Calculated properties

| compound | space group | system | theory | remark | result |
|---|---|---|---|---|---|
| RhF6 adsorbed on Si-terminated MnP-type RhSi(011) (axes b < a < c) precovered with 7.6 CH3 per nm² | - | A = 1.58 nm² | r²SCAN+rVV10//rev-vdW-DF2 | the same calculation in rev-vdW-DF2 missed its lab check on clean surfaces; the layer rearranges into a higher form than its reference, and a lower one may exist; it may split as it lands; the search may have missed a lower arrangement of the layer | change in adsorption energy from the clean surface (positive if weaker) 1.47 eV |
| α-cristobalite SiO2(101) with 4.9 single silanols per nm² | - | reaction O-Ni(acac)* + H2O + H2O → O-Ni(OH)* + Hacac + H2O (co-reactant's ligand exchange; following O-H* + Ni(acac)2 → O-Ni(acac)* + Hacac; the grafted Ni is bonded to one O and one OH of the surface), 1.63 nm² cell | rev-vdW-DF2//r²SCAN+rVV10 | not checked against measurements | co-adsorption energy of both molecules before reaction (negative if bound) -1.35 eV; reaction energy (from the separated reactants to the separated products) 0.90 eV; reaction energy (from the separated reactants to the adsorbed products, before desorption) -0.67 eV; desorption energy of both gaseous products 1.56 eV |
| the reaction Cu(hfac)(vtms)* + H* → Cu(vtms)* + Hhfac* on Al-terminated θ-CuAl2(001) precovered with 13.7 H per nm² | - | 1.83 nm² cell, Hhfac: hexafluoroacetylacetone (enol), hfac: hexafluoroacetylacetonate, vtms: vinyltrimethylsilane, SiC5H12 | RPBE//rev-vdW-DF2 | the surface itself rearranges; the layer rearranges into a higher form than its reference, and a lower one may exist; may include a further rebuilding of the surface; it binds differently on the clean surface; the clean surface's cell may differ in width; the clean surface's value is doubtful | energy of the transition state less that on the clean surface, both relative to the gas 2.13 eV |
| amorphous Hf2Si2O5N2 | - | reaction Si-N + H2 → Si-H + H-N of one molecule with one Si-N bond, at one 1.68 Å bond picked for a low transition state, with the attacked Si bonded to 2 O and 2 N, and the leaving N to 2 Si and 1 Hf at angles of 121° and 128° to the bond, with the molecule beside it, before it reacts | r²SCAN+rVV10 | a learned potential made the glass | Bader charge of the attacked Si 3.20 e; Bader charge of the leaving N -2.14 e; Bader charge of the molecule's attacking H 0.01 e; Bader charge of the transferred H -0.01 e |
| heavily tellurium-doped GaP (F-43m, 1.5×10²¹ dopant atoms/cm³ on 6.25% of the phosphorus sites) | - | regularly spaced neutral dopants, constrained to the pristine r2SCAN cell, no SO coupling | LAK on r²SCAN geometries | not checked against measurements | dopant scattering potential for electrons (rms matrix element times cell volume, between states 1.15 Å⁻¹ apart and 0.03 eV from the band edge) 90 eV Å³ |
| cubic ordered Ga₀.₈₇₅Al₀.₁₂₅As | F4̄3m, no. 216 | Ru in an interstitial position, alloy with ordered site occupancies | DD-RSH-CAM | a lower state may be missing; spin-orbit coupling matters here, and is left out; less sure for a partly filled d or f shell; this method missed its lab check | transition level above valence band (+1/0) 0.58 eV; transition level below conduction band (+1/0) 1.13 eV |
| amorphous SiOCN with 11% H (modelled as Si40O40N18C10H14) | - | reaction Si-N + H2S → Si-SH + H-N of one molecule with one Si-N bond, at one 1.75 Å bond picked for a low product, with the attacked Si bonded to 2 O and 2 N, and the leaving N to 3 Si at angles of 125° and 126° to the bond | r²SCAN+rVV10 | this method missed its lab check on reaction energies; the glass is a bond-switching model | reaction energy (from the free gas and the empty glass, negative if favourable) -0.75 eV |
| the first transition state in the aqueous cleavage of the B-O bond of B(OH)2-OSi(OH)3 (a cluster model of borosilicate glass) by OH⁻ | - | 6 further explicit waters, etchant at 1 mol/L, associative path; at this point: B-O forms | B3LYP-D4/C-PCM | - | B-O distance (bond to the leaving group) 1.410 Å; magnitude of the imaginary frequency 224 cm-1; B-O distance (forming bond) 1.936 Å; angle between the forming bond and the bond to the leaving group 101 degrees |
| clean m-ZrO₂(1̄11) | - | surface Zr atom (bonded to 6 O, and to C of the adsorbate; 0.7 Å below the adsorbate-free surface's top heavy atom; one of 2 alike) beside the adsorbed product of the step ZnEt* → Zn* + Et* (earlier: ZnEt2 dissociates at its bond to Et), adsorbed at a surface density of 0.75 × 10¹⁴ per cm² | r²SCAN on r²SCAN+rVV10 geometries | the product may have lower forms | Bader charge of Zr (ground state) 2.56 e; Bader charge of Zr (with the core hole, counting its charge) 2.54 e; range of the initial-state Zr 3d5/2 shifts over the like atoms (highest less lowest) 0.25 eV |
| gaseous GeH(CF3) | - | name: hydrido(trifluoromethyl)germanium | binary-encounter-Bethe (BEB) theory on G0W0 levels//ωB97X-D3(BJ) | not checked against measurements | electron-impact ionization rate coefficient (Maxwellian electrons, kT = 2 eV) 1.6e-16 m³/s; electron-impact ionization rate coefficient (Maxwellian electrons, kT = 3 eV) 1.3e-15 m³/s; electron-impact ionization rate coefficient (Maxwellian electrons, kT = 5 eV) 9.1e-15 m³/s; electron-impact ionization rate coefficient (Maxwellian electrons, kT = 10 eV) 5.1e-14 m³/s |
| p(2×2) asymmetric-dimer phase of clean Si₀.₅Ge₀.₅(100) | - | C atom (bonded to 3 H and Si; one of 3 alike) of intact adsorbed SiMe3(NMe2), adsorbed at a surface density of 0.82 × 10¹⁴ per cm² | r²SCAN+rVV10 | one random arrangement of the alloy | bond length C-H 1.09 Å; bond length C-Si 1.86 Å; height above the adsorbate-free surface's top heavy atom 2.5 Å |
| zinc-blende gallium phosphide | F4̄3m, no. 216 | Tiᵢ diffusion, path: the lowest for long-range travel, charge +1 | PBEsol | not checked against measurements | lowest principal value of the saddle's elastic dipole less the ground state's orientation average (positive if it expands the crystal) 2.7 eV; middle principal value of the saddle's elastic dipole less the ground state's orientation average (positive if it expands the crystal) 6.7 eV; highest principal value of the saddle's elastic dipole less the ground state's orientation average (positive if it expands the crystal) 8.6 eV |
| gaseous Pt(CH3C(O)O)F5 | - | - | ωB97X-D3(BJ) | - | dipole moment 8.09 D |
| the 180° domain wall on (11-20) in wurtzite CuBr | - | the armchair inversion boundary | PBEsol | not checked against measurements; the functionals may have ended in unlike forms of the wall | wall energy 9 mJ/m² |
| single Ag atom adsorbed at the B step edge (triangular microfacet) of Rh(111) | - | - | transition-state theory on r²SCAN+rVV10 with PBEsol's prefactor | this method missed its lab check on barriers; the slab's magnetism may be an artefact | rate per path of hopping on the terrace (25 °C) 4.3e+10 s⁻¹ |
| Si(100)-(2×1), with one H on each dimer atom | - | reaction Si-H* + GaEt3 → Si-Et* + GaHEt2 (ligand's swap with surface hydrogen), 1.18 nm² cell | transition-state theory on rev-vdW-DF2//r²SCAN+rVV10 | not checked against measurements | log10 of the rate constant of crossing the barrier in s⁻¹ (from the adsorbed state, 100 °C) -3.0; log10 of the rate constant of crossing the barrier in s⁻¹ (from the adsorbed state, 200 °C) 0.0; log10 of the rate constant of crossing the barrier in s⁻¹ (from the adsorbed state, 300 °C) 2.0; log10 of the rate constant of crossing the barrier in s⁻¹ (from the adsorbed state, 400 °C) 3.4 |
| freestanding 1T-PtSe₂ monolayer with one Y adatom | - | - | HSE06 | such values missed their lab check | transition level above valence band (+2/+1) -0.25 eV; transition level below conduction band (+2/+1) 2.23 eV; transition level relative to the vacuum level (+2/+1) -6.39 eV |
| outward diffusion of H on Si-terminated TiSi₂ (C49) (021) | - | axes a < c < b, the most weakly bound atom of an adsorbed layer of 9.8 H atoms/nm² (8 per cell), with the others left on the surface, from its most stable site 2.37 to 4.73 Å deep to that up to 2.37 Å deep, no tunneling | RPBE + harmonic transition-state theory on rescaled rev-vdW-DF2 geometries and vibrations | not checked against measurements; the real surface would probably be partly covered by its own adatoms; metastable, as a structure with another adatom moved lies lower; a lower minimum on the inner side makes the barrier from there higher; the saddle leads to a state with another adatom moved | log10 of the rate constant in s⁻¹ (200 °C) 13.0; log10 of the rate constant in s⁻¹ (300 °C) 13.1; log10 of the rate constant in s⁻¹ (400 °C) 13.1 |
| reaction C2* → 2 C* on Al-terminated D023-ZrAl3(110) | - | - | r²SCAN+rVV10//rev-vdW-DF2 | the same calculation in rev-vdW-DF2 missed its lab check | activation barrier from the adsorbed reactant 1.71 eV |
| pristine (0001) facet of hexagonal-phase La₂O₃ | - | Cl atom (bonded to 2 La of the surface) of reacted SiH2Cl2 (split into ClH2Si (on La and O) and Cl (on La)), adsorbed at a surface density of 0.83 × 10¹⁴ per cm² | r²SCAN ΔSCF on r²SCAN+rVV10 geometries | not checked against measurements; other products may be lower | initial-state part of the Cl 2p3/2 shift (relative to Cl bonded to Si in gaseous SiH2Cl2) -2.30 eV |
| the gas-phase abstraction Ti(CH3)Cl3 + O → Ti(CH2)Cl3 + OH | - | - | ωB97X-D3(BJ) | - | reaction entropy at 298 K and 1 bar 49.3 J/(mol K); zero-point contribution to the reaction enthalpy -12.1 kJ/mol |
| theta-alumina | - | Mg substitutional on Al, charge 0, spin 1/2, on the Al site with 6 O at a mean 1.93 Å, about C1 symmetry, nucleus: O with 2 Al at 1.72 to 1.73 Å and 1 Mg at 1.96 Å, 2.85 Å from the atom with the most spin | HSE06 | HSE06, which gave the structure, may spread the hole too far | principal ¹⁷O hyperfine value (smallest in size) 0.62 MHz; principal ¹⁷O hyperfine value (middle in size) 0.73 MHz; principal ¹⁷O hyperfine value (largest in size) -17.5 MHz; core-polarization part of the isotropic ¹⁷O hyperfine coupling 4.80 MHz |
| amorphous In-Zn oxide (In:Zn = 1:2) | - | O atom (bonded to 1 In and 2 Zn at 1.92 to 2.05 Å), defect-free, quenched sample 4 | HSE06 on r²SCAN geometries | such values missed their lab check; a learned potential made the glass | quadrupole coupling C_Q of ¹⁷O 5.49 MHz |
| In-Ga-Zn oxide (amorphous, 2:1:2 metal atomic ratio) | - | Zn atom (bonded to 4 O; 2.34 Å from the defect) at interstitial H (charge -1; as a hydroxyl; nearest metals Zn at 2.3 Å, Zn at 2.4 Å, In at 2.4 Å, Zn at 2.5 Å and Ga at 3.3 Å) | HSE06 on r²SCAN geometries | such values missed their lab check; a learned potential made the glass; it may ionize in a larger cell; metals trap two of the electrons, and in HSE06 such forms are almost never as stable as charge +1 | quadrupole coupling C_Q of ⁶⁷Zn -15.2 MHz |